Simulation summary

Mg7Ag intermetallic (I4/mmm) by DFT-r2SCAN => unscreened plasma energy of free electrons 7.68 eV, lowest plasmon 10.49 eV, plasmonic quality −ε1/ε2 at 633 nm 3.2, sunlight absorbed by an opaque piece 11 %, daylight through a 10 nm film 25 %, width of hyperbolic range 0.00 eV
Sr8AsP3Cl4 (R-3m) by r2SCAN+rVV10 => distance to the next valence band 0.00 eV
C15H10BrClO3 (P-1) by r2SCAN+rVV10 => energy above hull 251 meV/atom, cohesive energy 5.19 eV/atom, density 1.77 g/cm³
PdCr(NH3)4O4 (I41/amd) by r2SCAN+rVV10 => mean Bader basin volume (Pd) 21.2 Å³, mean Bader basin volume (Cr) 7.5 Å³, mean Bader basin volume (O) 18.6 Å³, mean Bader basin volume (N) 14.9 Å³, mean Bader basin volume (H) 2.9 Å³